Relaxed structures from a DFT study of Ti on Ga's site at the threading edge (a-type) dislocation in GaN (P63mc)

They can include metastable forms and reference structures, such as a clean host or a free molecule. Learned potentials proposed many of the starting structures, and made any amorphous part.

The defect in the dipole's cell (Ga339N340Ti, net moment 1 μB), relaxed in r2SCAN:
680
Lattice="27.1075 0 -0.0001 1.6682 27.6389 -0.0003 0 0 10.3674" pbc="T T T"
Ga 19.432 0.181 0.004
Ga 22.786 0.18 0.002
Ga 16.04 0.347 0.005
Ga 26.198 0.349 0.001
Ga 2.505 0.541 0.001
Ga 12.647 0.545 0.002
Ga 5.904 0.701 0.001
Ga 9.263 0.706 0.001
Ga 17.809 2.952 -0.001
Ga 7.591 3.471 0
Ga 18.438 19.798 0.005
Ga 15.42 19.984 -0.001
Ga 2.953 20.05 0
Ga 12.331 20.114 0
Ga 6.069 20.153 -0.001
Ga 9.205 20.174 -0.001
Ga 17.315 22.643 0.005
Ga 14.072 22.807 0
Ga 7.608 22.913 -0.001
Ga 10.84 22.9 -0.001
Ga 22.761 25.023 0.014
Ga 19.293 25.211 0.016
Ga 26.258 25.241 0.004
Ga 2.566 25.445 0.001
Ga 15.898 25.42 0.002
Ga 5.925 25.591 0
Ga 9.242 25.64 0
Ga 12.552 25.58 0
Ga 20.57 22.414 0.081
N 21.299 19.43 1.683
N 21.16 8.388 1.945
N 24.293 8.41 1.945
N 18.035 8.456 1.945
N 27.406 8.526 1.944
N 14.947 8.604 1.944
N 3.337 8.742 1.937
N 11.934 8.819 1.933
N 6.164 9.15 1.89
N 9.119 9.203 1.883
N 19.648 11.208 1.936
N 22.709 11.171 1.935
N 25.762 11.257 1.936
N 16.619 11.357 1.938
N 1.658 11.465 1.936
N 13.628 11.564 1.935
N 4.59 11.778 1.922
N 10.694 11.838 1.919
N 7.636 11.929 1.915
N 21.191 13.949 1.922
N 24.219 13.978 1.925
N 18.189 14.105 1.93
N 27.206 14.189 1.933
N 15.21 14.323 1.936
N 3.062 14.465 1.932
N 12.232 14.539 1.932
N 6.101 14.632 1.93
N 9.183 14.654 1.93
N 22.71 16.67 1.905
N 19.736 16.82 1.918
N 25.666 16.893 1.924
N 16.78 17.082 1.935
N 1.521 17.177 1.936
N 13.782 17.272 1.938
N 4.56 17.35 1.937
N 7.643 17.42 1.938
N 10.731 17.392 1.938
N 24.091 19.556 1.912
N 18.429 19.824 1.939
N 27.005 19.881 1.936
N 15.409 19.997 1.94
N 2.955 20.058 1.941
N 12.326 20.121 1.944
N 6.069 20.156 1.944
N 9.203 20.177 1.945
N 24.952 22.478 1.939
N 28.227 22.688 1.948
N 19.436 0.158 1.973
N 22.785 0.152 1.972
N 16.036 0.327 1.968
N 26.198 0.316 1.965
N 2.504 0.507 1.964
N 12.645 0.518 1.967
N 5.902 0.679 1.969
N 9.261 0.687 1.97
N 17.811 2.932 1.964
N 21.123 2.876 1.963
N 24.44 2.914 1.963
N 0.709 3.056 1.962
N 14.448 3.088 1.963
N 4.127 3.254 1.967
N 11.044 3.287 1.968
N 7.589 3.461 1.981
N 19.514 5.634 1.956
N 22.764 5.619 1.956
N 16.251 5.727 1.958
N 26.036 5.684 1.957
N 2.256 5.839 1.961
N 12.936 5.896 1.961
N 5.674 6.11 1.973
N 9.524 6.171 1.971
N 20.536 22.448 1.966
N 17.303 22.632 1.959
N 4.369 22.831 1.952
N 14.065 22.799 1.955
N 7.608 22.903 1.953
N 10.837 22.892 1.954
N 22.776 24.989 1.99
N 19.278 25.212 1.977
N 26.266 25.213 1.969
N 2.569 25.416 1.961
N 15.89 25.398 1.964
N 5.924 25.569 1.961
N 9.239 25.623 1.962
N 12.548 25.562 1.962
Ga 22.668 18.463 2.531
Ga 19.804 18.654 2.528
Ga 19.457 2.014 2.593
Ga 22.782 2.01 2.592
Ga 16.094 2.164 2.593
Ga 26.157 2.154 2.593
Ga 2.457 2.343 2.595
Ga 12.706 2.357 2.595
Ga 5.888 2.534 2.599
Ga 9.29 2.545 2.598
Ga 21.134 4.721 2.591
Ga 17.861 4.777 2.59
Ga 24.412 4.758 2.591
Ga 0.627 4.89 2.592
Ga 14.551 4.923 2.59
Ga 4.019 5.085 2.598
Ga 11.167 5.124 2.595
Ga 7.578 5.322 2.635
Ga 19.576 7.475 2.59
Ga 22.733 7.459 2.59
Ga 25.889 7.521 2.591
Ga 16.439 7.566 2.591
Ga 1.904 7.66 2.593
Ga 13.346 7.717 2.591
Ga 4.935 7.872 2.594
Ga 10.346 7.925 2.59
Ga 21.168 10.222 2.588
Ga 24.26 10.243 2.589
Ga 18.09 10.293 2.589
Ga 15.054 10.446 2.589
Ga 27.328 10.361 2.59
Ga 3.231 10.579 2.587
Ga 12.063 10.656 2.585
Ga 6.149 10.944 2.586
Ga 9.146 10.985 2.584
Ga 19.649 13.034 2.583
Ga 22.711 12.992 2.583
Ga 25.768 13.081 2.586
Ga 16.636 13.195 2.585
Ga 1.662 13.3 2.586
Ga 13.653 13.406 2.585
Ga 4.625 13.59 2.588
Ga 10.68 13.646 2.587
Ga 7.648 13.726 2.587
Ga 21.183 15.756 2.574
Ga 24.241 15.785 2.579
Ga 18.186 15.935 2.576
Ga 27.229 16.017 2.586
Ga 15.222 16.166 2.585
Ga 3.089 16.291 2.588
Ga 6.119 16.448 2.589
Ga 12.226 16.364 2.589
Ga 9.182 16.47 2.589
Ga 25.649 18.699 2.593
Ga 16.862 18.926 2.588
Ga 1.484 19.01 2.589
Ga 13.834 19.106 2.588
Ga 4.539 19.177 2.59
Ga 7.642 19.246 2.589
Ga 10.752 19.22 2.589
Ga 18.909 21.638 2.558
Ga 26.7 21.693 2.588
Ga 15.641 21.825 2.581
Ga 2.79 21.882 2.586
Ga 6.009 21.985 2.588
Ga 9.22 22.008 2.588
Ga 12.427 21.952 2.587
Ga 20.942 24.183 2.587
Ga 24.592 24.29 2.598
Ga 17.533 24.456 2.584
Ga 28.031 24.508 2.59
Ga 14.181 24.632 2.588
Ga 4.284 24.661 2.589
Ga 7.594 24.738 2.59
Ga 10.88 24.728 2.59
Ga 22.769 26.879 2.594
Ga 19.362 27.039 2.591
Ga 26.197 27.053 2.593
Ga 2.508 27.247 2.593
Ga 15.967 27.232 2.593
Ga 5.903 27.409 2.592
Ga 12.589 27.405 2.592
Ga 9.251 27.468 2.593
Ga 7.657 8.441 2.715
Ga 23.748 21.235 2.705
N 21.135 4.735 4.549
N 17.864 4.792 4.549
N 24.412 4.776 4.549
N 0.623 4.914 4.55
N 14.558 4.942 4.55
N 19.579 7.475 4.538
N 22.733 7.46 4.538
N 25.883 7.522 4.536
N 16.448 7.56 4.536
N 1.889 7.654 4.532
N 13.369 7.704 4.53
N 4.906 7.849 4.522
N 10.386 7.896 4.518
N 7.664 8.15 4.509
N 21.168 10.213 4.53
N 24.264 10.234 4.531
N 18.085 10.279 4.531
N 27.336 10.347 4.53
N 15.05 10.426 4.53
N 3.243 10.56 4.527
N 12.057 10.635 4.524
N 6.168 10.899 4.505
N 9.135 10.945 4.5
N 19.641 13.016 4.521
N 22.716 12.98 4.521
N 25.783 13.065 4.524
N 16.623 13.173 4.526
N 1.682 13.28 4.526
N 13.638 13.382 4.528
N 4.644 13.565 4.52
N 10.667 13.622 4.519
N 7.651 13.704 4.515
N 21.18 15.736 4.505
N 24.258 15.767 4.508
N 18.172 15.911 4.515
N 27.244 15.999 4.523
N 15.21 16.142 4.529
N 3.103 16.271 4.527
N 12.215 16.345 4.528
N 6.126 16.433 4.526
N 9.179 16.456 4.527
N 22.7 18.431 4.451
N 19.785 18.627 4.468
N 25.637 18.692 4.517
N 16.862 18.901 4.53
N 1.48 18.995 4.532
N 13.831 19.09 4.535
N 4.539 19.168 4.534
N 7.641 19.239 4.535
N 10.749 19.21 4.536
N 23.517 21.299 4.54
N 18.879 21.612 4.535
N 26.655 21.697 4.549
N 15.644 21.819 4.546
N 2.779 21.886 4.545
N 6.005 21.99 4.544
N 9.22 22.012 4.545
N 12.43 21.953 4.546
N 19.456 2.038 4.558
N 22.786 2.034 4.558
N 16.095 2.192 4.556
N 26.159 2.186 4.554
N 2.458 2.377 4.558
N 12.706 2.387 4.559
N 5.89 2.558 4.567
N 9.289 2.566 4.568
N 4.016 5.114 4.559
N 11.173 5.148 4.559
N 7.584 5.332 4.592
N 20.967 24.262 4.563
N 24.593 24.309 4.569
N 17.533 24.481 4.558
N 28.026 24.529 4.555
N 14.181 24.649 4.554
N 4.282 24.681 4.552
N 10.88 24.743 4.552
N 7.594 24.754 4.552
N 22.774 26.907 4.57
N 19.365 27.078 4.56
N 26.201 27.086 4.559
N 2.509 27.28 4.556
N 15.966 27.263 4.558
N 5.905 27.436 4.558
N 12.587 27.428 4.559
N 9.251 27.489 4.558
Ga 24.062 19.573 5.15
Ga 19.434 0.187 5.188
Ga 22.788 0.183 5.185
Ga 16.035 0.357 5.189
Ga 26.2 0.352 5.186
Ga 2.506 0.542 5.185
Ga 12.646 0.546 5.186
Ga 5.904 0.701 5.185
Ga 9.263 0.706 5.185
Ga 21.123 2.895 5.183
Ga 24.442 2.939 5.182
Ga 17.809 2.954 5.183
Ga 0.709 3.088 5.182
Ga 14.45 3.114 5.182
Ga 4.129 3.288 5.183
Ga 11.046 3.319 5.181
Ga 7.591 3.471 5.184
Ga 19.515 5.642 5.179
Ga 22.763 5.628 5.179
Ga 16.255 5.735 5.177
Ga 26.033 5.697 5.178
Ga 2.25 5.852 5.174
Ga 12.944 5.905 5.171
Ga 5.677 6.134 5.17
Ga 9.52 6.202 5.167
Ga 18.036 8.447 5.18
Ga 21.159 8.383 5.18
Ga 24.292 8.404 5.18
Ga 27.404 8.515 5.181
Ga 14.953 8.587 5.179
Ga 3.332 8.722 5.181
Ga 11.946 8.795 5.177
Ga 6.201 9.094 5.161
Ga 9.096 9.147 5.155
Ga 19.642 11.193 5.179
Ga 22.711 11.158 5.179
Ga 25.771 11.241 5.18
Ga 16.61 11.337 5.179
Ga 1.672 11.443 5.178
Ga 13.62 11.54 5.177
Ga 4.615 11.75 5.174
Ga 10.678 11.81 5.173
Ga 7.64 11.905 5.172
Ga 21.185 13.93 5.176
Ga 24.229 13.959 5.178
Ga 18.176 14.083 5.177
Ga 27.224 14.168 5.178
Ga 15.195 14.299 5.177
Ga 3.085 14.442 5.179
Ga 12.217 14.517 5.179
Ga 6.113 14.615 5.178
Ga 9.18 14.638 5.178
Ga 22.714 16.647 5.161
Ga 19.724 16.791 5.164
Ga 25.678 16.876 5.177
Ga 16.769 17.058 5.179
Ga 1.536 17.157 5.18
Ga 4.57 17.336 5.182
Ga 13.773 17.252 5.182
Ga 7.646 17.41 5.181
Ga 10.727 17.379 5.182
Ga 18.442 19.801 5.177
Ga 26.995 19.869 5.181
Ga 15.415 19.984 5.186
Ga 2.952 20.05 5.183
Ga 12.329 20.115 5.184
Ga 6.069 20.153 5.183
Ga 9.204 20.174 5.183
Ga 24.89 22.471 5.177
Ga 17.307 22.647 5.191
Ga 28.21 22.697 5.178
Ga 4.365 22.843 5.182
Ga 14.074 22.808 5.184
Ga 7.609 22.913 5.183
Ga 10.841 22.9 5.183
Ga 22.773 25.03 5.201
Ga 26.263 25.249 5.189
Ga 19.272 25.253 5.203
Ga 2.568 25.447 5.185
Ga 15.894 25.423 5.187
Ga 5.926 25.591 5.184
Ga 9.242 25.64 5.184
Ga 12.551 25.58 5.184
Ga 21.301 19.294 5.327
Ga 20.401 22.571 5.296
N 26.197 0.314 7.149
N 2.503 0.507 7.148
N 17.81 2.932 7.148
N 21.123 2.876 7.146
N 24.44 2.914 7.147
N 0.708 3.056 7.146
N 14.448 3.088 7.147
N 19.514 5.634 7.14
N 22.764 5.619 7.139
N 16.251 5.727 7.142
N 26.036 5.684 7.141
N 2.256 5.838 7.145
N 12.936 5.897 7.145
N 21.16 8.388 7.129
N 24.293 8.409 7.129
N 18.035 8.456 7.129
N 27.406 8.525 7.128
N 14.947 8.604 7.128
N 3.337 8.742 7.121
N 11.934 8.818 7.116
N 6.164 9.15 7.074
N 9.119 9.202 7.067
N 19.648 11.208 7.12
N 22.709 11.171 7.119
N 25.762 11.255 7.12
N 16.619 11.358 7.122
N 1.659 11.463 7.119
N 13.628 11.563 7.119
N 4.59 11.778 7.106
N 10.694 11.838 7.103
N 7.636 11.929 7.099
N 21.19 13.95 7.107
N 24.22 13.976 7.11
N 18.19 14.107 7.115
N 27.207 14.186 7.116
N 15.209 14.322 7.119
N 3.063 14.465 7.116
N 12.232 14.539 7.116
N 6.101 14.632 7.114
N 9.183 14.654 7.114
N 22.713 16.668 7.081
N 19.736 16.829 7.096
N 25.67 16.885 7.109
N 16.779 17.079 7.119
N 1.523 17.177 7.12
N 13.782 17.271 7.122
N 4.56 17.35 7.121
N 7.644 17.42 7.122
N 10.731 17.392 7.122
N 21.319 19.548 7.133
N 24.107 19.537 7.068
N 18.422 19.818 7.106
N 27.012 19.881 7.12
N 15.405 19.998 7.127
N 2.958 20.058 7.124
N 12.325 20.121 7.128
N 6.07 20.156 7.127
N 9.203 20.177 7.128
N 20.51 22.463 7.124
N 24.937 22.466 7.138
N 17.301 22.631 7.139
N 28.223 22.686 7.134
N 4.368 22.83 7.136
N 14.064 22.799 7.138
N 7.607 22.903 7.137
N 10.837 22.892 7.137
N 2.568 25.415 7.145
N 15.89 25.398 7.148
N 5.924 25.569 7.145
N 9.239 25.623 7.146
N 12.548 25.562 7.146
N 19.435 0.158 7.157
N 22.785 0.152 7.155
N 16.036 0.328 7.152
N 12.645 0.518 7.15
N 5.902 0.679 7.153
N 9.261 0.687 7.154
N 4.127 3.254 7.151
N 11.044 3.287 7.151
N 7.589 3.461 7.165
N 5.674 6.11 7.157
N 9.523 6.171 7.155
N 22.775 24.987 7.173
N 19.277 25.216 7.163
N 26.263 25.209 7.154
Ga 22.699 18.451 7.747
Ga 19.457 2.014 7.777
Ga 22.782 2.009 7.776
Ga 16.094 2.164 7.778
Ga 26.156 2.153 7.777
Ga 2.456 2.342 7.779
Ga 12.706 2.357 7.779
Ga 5.888 2.534 7.782
Ga 9.29 2.545 7.782
Ga 21.134 4.721 7.775
Ga 17.861 4.777 7.774
Ga 24.412 4.757 7.774
Ga 0.627 4.889 7.776
Ga 14.551 4.923 7.774
Ga 4.019 5.085 7.781
Ga 11.167 5.124 7.779
Ga 7.578 5.322 7.818
Ga 19.576 7.475 7.774
Ga 22.733 7.459 7.774
Ga 25.889 7.521 7.775
Ga 16.439 7.566 7.774
Ga 1.904 7.66 7.777
Ga 13.346 7.717 7.775
Ga 4.935 7.872 7.778
Ga 10.346 7.925 7.774
Ga 21.168 10.222 7.772
Ga 24.26 10.243 7.773
Ga 18.09 10.293 7.773
Ga 15.055 10.446 7.773
Ga 27.328 10.361 7.774
Ga 3.231 10.579 7.771
Ga 12.063 10.656 7.769
Ga 6.149 10.944 7.77
Ga 9.146 10.985 7.768
Ga 19.65 13.034 7.768
Ga 22.711 12.992 7.768
Ga 25.769 13.08 7.77
Ga 16.637 13.196 7.77
Ga 1.663 13.299 7.77
Ga 13.653 13.405 7.769
Ga 4.625 13.59 7.772
Ga 10.68 13.645 7.771
Ga 7.648 13.725 7.771
Ga 21.183 15.76 7.755
Ga 24.242 15.782 7.767
Ga 18.19 15.938 7.766
Ga 27.232 16.013 7.769
Ga 15.222 16.165 7.769
Ga 3.09 16.29 7.772
Ga 6.119 16.448 7.773
Ga 12.226 16.364 7.772
Ga 9.182 16.47 7.773
Ga 19.791 18.661 7.752
Ga 25.657 18.694 7.763
Ga 16.86 18.925 7.767
Ga 1.488 19.009 7.772
Ga 13.831 19.105 7.773
Ga 4.54 19.177 7.773
Ga 7.642 19.246 7.773
Ga 10.751 19.22 7.773
Ga 18.896 21.62 7.759
Ga 26.692 21.689 7.772
Ga 15.639 21.825 7.77
Ga 2.788 21.881 7.77
Ga 6.008 21.985 7.771
Ga 9.22 22.008 7.772
Ga 12.427 21.952 7.771
Ga 20.945 24.185 7.793
Ga 24.588 24.282 7.785
Ga 17.531 24.454 7.772
Ga 28.029 24.507 7.774
Ga 14.18 24.632 7.773
Ga 4.283 24.661 7.773
Ga 7.594 24.738 7.773
Ga 10.88 24.728 7.774
Ga 22.769 26.879 7.779
Ga 19.361 27.04 7.784
Ga 26.196 27.05 7.777
Ga 2.507 27.246 7.777
Ga 15.967 27.232 7.777
Ga 5.903 27.409 7.776
Ga 12.589 27.405 7.776
Ga 9.251 27.468 7.776
Ga 7.657 8.441 7.898
Ga 23.718 21.197 7.866
N 19.456 2.035 9.743
N 22.786 2.033 9.741
N 16.097 2.187 9.741
N 26.158 2.184 9.738
N 2.457 2.376 9.742
N 12.706 2.386 9.743
N 21.135 4.734 9.733
N 17.864 4.791 9.733
N 24.412 4.775 9.733
N 0.622 4.913 9.733
N 14.559 4.94 9.734
N 4.015 5.114 9.743
N 11.173 5.148 9.742
N 19.579 7.474 9.722
N 22.732 7.46 9.722
N 25.883 7.522 9.72
N 16.449 7.56 9.719
N 1.889 7.653 9.715
N 13.37 7.704 9.714
N 4.906 7.849 9.706
N 10.386 7.896 9.701
N 7.664 8.15 9.693
N 21.168 10.213 9.714
N 24.264 10.235 9.714
N 18.086 10.28 9.714
N 27.335 10.347 9.714
N 15.051 10.427 9.714
N 3.243 10.56 9.71
N 12.058 10.635 9.708
N 6.168 10.899 9.688
N 9.135 10.944 9.684
N 19.643 13.018 9.705
N 22.714 12.981 9.705
N 25.781 13.067 9.708
N 16.627 13.177 9.71
N 1.683 13.278 9.71
N 13.639 13.382 9.711
N 4.644 13.565 9.704
N 10.668 13.622 9.703
N 7.652 13.704 9.699
N 21.181 15.742 9.685
N 24.245 15.773 9.697
N 18.192 15.923 9.704
N 27.246 15.994 9.707
N 15.214 16.14 9.713
N 3.104 16.27 9.711
N 12.216 16.345 9.712
N 6.126 16.433 9.71
N 9.179 16.455 9.711
N 22.689 18.441 9.668
N 19.832 18.643 9.688
N 25.65 18.678 9.696
N 16.87 18.894 9.713
N 1.484 18.993 9.715
N 13.834 19.088 9.719
N 4.54 19.168 9.718
N 7.642 19.239 9.719
N 10.75 19.21 9.72
N 23.491 21.238 9.72
N 18.84 21.6 9.722
N 26.645 21.69 9.732
N 15.635 21.82 9.731
N 2.775 21.885 9.729
N 6.004 21.99 9.728
N 9.219 22.011 9.728
N 12.427 21.953 9.729
N 17.533 24.478 9.742
N 28.022 24.526 9.739
N 14.181 24.649 9.738
N 4.281 24.681 9.736
N 10.879 24.743 9.736
N 7.593 24.754 9.735
N 19.368 27.06 9.75
N 26.198 27.08 9.743
N 2.508 27.279 9.739
N 15.966 27.261 9.742
N 5.904 27.435 9.741
N 12.587 27.428 9.742
N 9.25 27.489 9.742
N 5.89 2.557 9.751
N 9.289 2.566 9.752
N 7.584 5.332 9.776
N 20.974 24.233 9.76
N 24.584 24.292 9.753
N 22.775 26.904 9.754
Ga 6.201 9.094 10.345
Ga 9.096 9.147 10.339
Ti 21.349 19.716 10.275
Ga 21.122 2.893 10.366
Ga 24.441 2.938 10.366
Ga 0.708 3.087 10.366
Ga 14.451 3.111 10.366
Ga 4.128 3.288 10.366
Ga 11.046 3.318 10.365
Ga 19.515 5.641 10.363
Ga 22.763 5.628 10.363
Ga 16.256 5.734 10.36
Ga 26.032 5.697 10.361
Ga 2.25 5.852 10.358
Ga 12.945 5.904 10.355
Ga 5.677 6.133 10.354
Ga 9.52 6.202 10.351
Ga 18.037 8.447 10.363
Ga 21.159 8.383 10.363
Ga 24.292 8.405 10.364
Ga 27.403 8.515 10.365
Ga 14.954 8.588 10.363
Ga 3.332 8.722 10.364
Ga 11.946 8.795 10.361
Ga 19.643 11.195 10.362
Ga 22.71 11.159 10.363
Ga 25.77 11.242 10.364
Ga 16.612 11.34 10.362
Ga 1.672 11.442 10.363
Ga 13.621 11.54 10.361
Ga 4.615 11.749 10.358
Ga 10.678 11.81 10.357
Ga 7.641 11.904 10.356
Ga 21.186 13.938 10.357
Ga 24.225 13.964 10.361
Ga 18.182 14.092 10.358
Ga 27.225 14.164 10.362
Ga 15.197 14.298 10.361
Ga 3.085 14.441 10.362
Ga 12.218 14.517 10.362
Ga 6.113 14.615 10.362
Ga 9.18 14.638 10.362
Ga 22.696 16.669 10.357
Ga 19.75 16.825 10.357
Ga 25.678 16.863 10.36
Ga 16.776 17.054 10.362
Ga 1.537 17.155 10.364
Ga 4.57 17.336 10.365
Ga 13.776 17.251 10.365
Ga 7.647 17.41 10.365
Ga 10.728 17.379 10.366
Ga 24.097 19.536 10.36
Ga 27.001 19.866 10.364
Ga 24.87 22.45 10.351
Ga 28.203 22.695 10.361
Ga 4.363 22.842 10.365
